compound, method, remark, W_sep [J/m^2]
Fm-3m Ag(111) on I4/m CsAgO(101), r2SCAN+rVV10, this method failed a lab check: work of separation, 0.690